r2SCAN ΔSCF on r2SCAN+rVV10 geometries predicts that a surface Ni atom (bonded to 4 Si, and to Cl of the adsorbate; 0.2 Å above the adsorbate-free surface's top heavy atom) beside intact adsorbed TiCl4 on bare NiSi (010) substrate (Pnma axes, b < a, c) (surface concentration Γ = 0.89 nm⁻²) (remark: its lab check passed, but had no case like this; the thin slab distorts; the surface is metastable, as it has a lower form; may be in another magnetic state; at best metastable, as a reacted form is lower) has a Ni 2p3/2 chemical shift referenced to the substrate's own Ni 2p3/2 line of -0.73 eV, a Ni 2p3/2 CLS in the initial-state approximation, relative to the substrate peak of -0.70 eV and a Ni 2p3/2 XPS shift due to final-state effects, measured from the substrate's own peak of -0.03 eV.